Crystal  Space group  Functional  Formation energy [eV/atom]
ordered BaZr$_{0.75}$Ti$_{0.25}$O$_3$  #38  HSE06  -3.37